First-principles data

| compound | symmetry | functional | remark | ΔH_mix relative to TiMn2Cd (P4/mmm) and TiPd2Cd (P4/mmm) [meV atom⁻¹] |
|---|---|---|---|---|
| TiMnPdCd | Pmmm, No. 47 | DFT-PBEsol | doubtful: the cell and its end members may not have kept one structure | 5.987 |